Calculated properties

ordered CaRhSi0.5Ge0.5N in P2_1/m, no. 11 by r2SCAN+D3(BJ) -> average DOS within approximately ±0.4 eV of the Fermi level 0.192 states/eV per atom
Hf3ZrO8 in Pm, P substituting for O (site 2 of 8), 1 in 16 by GW (G0W0@r2SCAN) -> computed occupied-unoccupied gap 1.492 eV
IrCa4O6 in R-3c, no. 167, F_O, 1 in 24 by LDA (remark: doubtful: it includes the strain energy of another functional's geometry) -> ΔE_sub -0.80 eV
Al2Sr3Ge2, (010) film, about 7 Å thick by PBEsol -> length of lattice vector a 4.205 Å, lattice constant b 19.14 Å, nearest-neighbor distance averaged over all atoms 2.829 Å, vertical height h between the lowest and highest atoms 5.325 Å
A-La2O3 by PBEsol -> computed maximum bandgap in the neighbourhood of the Fermi energy 3.778 eV, computed occupied-unoccupied gap 3.778 eV [measured: band gap 6.0 eV]
AlCs6Sb3 in P2_1/m, no. 11, (0 1 0) facet, 6.4 Å film by HSE12s -> VBM depth below vacuum 1.76 eV
AgAu2Nb in P4/mmm, no. 123, (1 1 0) facet, 8.1 Å film by PET-OMat-S (machine-learned potential) -> surface energy per unit area 1.30 J m-2
BaTiV2O8 in C2/m by HISS+SOC -> computed Eg (direct) 4.620 eV
Co9WTa2 in P4/mmm, no. 123 by r2SCAN+rVV10 -> average DOS within approximately ±0.4 eV of the Fermi level 0.758 states/eV per atom
RuU2C2 in I4/mmm, no. 139, (0 0 1) facet, 12.3 Å film by LDA (remark: doubtful) -> electron work function 3.48 eV
In3Pd6Ag3Au2Ni in Cm, no. 8 by r2SCAN -> mass density 11.48 g cm⁻³, nearest-neighbor distance averaged over all atoms 2.742 Å, length of lattice vector a 5.120 Å, lattice constant b 8.882 Å, cell parameter along the c axis 11.32 Å, lattice angle β of the conventional cell 98.62 deg
NiPt2Co2Fe5 in P4mm, no. 99, (1 1 0) facet, 3.8 Å film by r2SCAN -> computed band gap 0.00 eV